| formula | space group | functional | calculated band gap [eV] |
|---|---|---|---|
| Li3SbO4 | #139 | r2SCAN | 2.67 |